DFT results

We ran DFT-PBEsol on Co$_{2}$MnWP$_{2}$ in Pmn2$_{1}$ (remark: doubtful: it includes the strain energy of another functional's geometry) and found that its energy of mixing from CoWP and CoMnP in the Pnma structure is 30.23 meV/atom.